* Ni4SiB (No. 125): r2SCAN meta-GGA volume 9.8 Å³/atom